When Ca on Cu's site at the intrinsic stacking fault on (111) in Cu [Fm-3m] is calculated with PBEsol on r2SCAN geometries (remark: not checked against measurements), the segregation energy at the site closest to the fault plane (negative = bound) is -0.077 eV.

We ran DFT-r2SCAN on Be on In's site at the antiphase boundary on (110) in AsIn [F-43m] (after a lateral shift from the ideal structure, charge state -1) (remark: not checked against measurements; the reference site may not be converged) and found that its segregation energy at the site closest to the fault plane (negative = bound) is 0.111 eV and its E_seg at the most stable site near the fault, negative for binding is 0.041 eV.

When Zr on Ru's site at the intrinsic stacking fault on (111) in Ru [Fm-3m] is calculated with RPBE on rescaled r2SCAN geometries (VASP) (remark: not checked against measurements), the segregation energy at the site closest to the fault plane (negative = bound) is 0.451 eV and the E_seg at the most stable site near the fault, negative for binding is -0.080 eV.

When Mg in place of one Ni atom 0.7 Å below the Ni-terminated δ-Ni2Si(100) surface (axes b < a < c, Mg relaxes off the site) is calculated with RPBE on rescaled rev-vdW-DF2 geometries (remark: the same calculation in rev-vdW-DF2 missed its lab check on pure metals), the impurity segregation energy, E(this site) − E(same site type 3.8 Å deep) is -1.15 eV.

We ran DFT-r2SCAN on Be on Al's site at the intrinsic stacking fault on (111) in AlAs [F-43m] (q = -1) (remark: not checked against measurements) and found that its dopant segregation energy at the site closest to the fault plane, taken from the side of the polar fault with the lower dopant energy, negative values meaning segregation is favored is 0.053 eV and its minimum segregation energy over sites near the planar fault, for the side of the polar fault on which the defect has the lower energy, negative if bound to the fault is 0.025 eV.

We ran DFT-r2SCAN on Te on Si's site at the single Shockley stacking fault (4,2) on (0001) in CSi [P63mc] (6H polytype, Zhdanov notation read towards the Si face, charge state 0) (remark: not checked against measurements) and found that its segregation energy at the site closest to the fault plane (negative = bound) is -0.147 eV and its E_seg at the most stable site near the fault, negative for binding is -0.180 eV.

When F on Se's site at the coherent twin boundary on (111) in SeZn [F-43m] (rotational twin, defect charge q = +1) is calculated with PBEsol on r2SCAN geometries (remark: not checked against measurements), the dopant segregation energy at the site closest to the fault plane, taken from the side of the polar fault with the lower dopant energy, negative values meaning segregation is favored is -0.022 eV.

We ran RPBE on r2SCAN geometries on the Ir vacancy at the intrinsic stacking fault on (111) in Ir [Fm-3m] (remark: not checked against measurements) and found that its segregation energy at the site closest to the fault plane (negative = bound) is -0.382 eV.

We ran r2SCAN+rVV10 on rescaled rev-vdW-DF2 geometries on iodine substituted for one silicon atom 2.6 Å beneath the silicon-terminated (011) surface of RhSi with the MnP-type structure (crystal axes b, a, c in order of increasing length) (remark: the same calculation in rev-vdW-DF2 missed its lab check on pure metals; reference state: a whole plane shifted sideways, so it may depend on the slab's size) and found that its impurity segregation energy, E(this site) − E(same site type 4.2 Å deep) is 0.55 eV.

We ran RPBE on r2SCAN geometries on Cu on Nb's site at the coherent twin boundary on (112) in Nb [Im-3m] (laterally displaced from the ideal structure) (remark: not checked against measurements; the reference site may not be converged) and found that its segregation energy at the site closest to the fault plane (negative = bound) is -0.089 eV.

We ran PBEsol on r2SCAN geometries on Zr on W's site at the top of the slip by 1/2[1-11] on (110) in W [Im-3m] (remark: not checked against measurements) and found that its segregation energy at the site closest to the fault plane (negative = bound) is -0.258 eV.

We ran PBEsol on rescaled r2SCAN geometries (VASP) on C on P's site at the intrinsic stacking fault on (111) in AlP [F-43m] (charge -1) (remark: not checked against measurements; uncertain by about 0.005 eV from the potential step across the fault) and found that its dopant segregation energy at the site closest to the fault plane, taken from the side of the polar fault with the lower dopant energy, negative values meaning segregation is favored is 0.030 eV and its minimum segregation energy over sites near the planar fault, for the side of the polar fault on which the defect has the lower energy, negative if bound to the fault is 0.013 eV.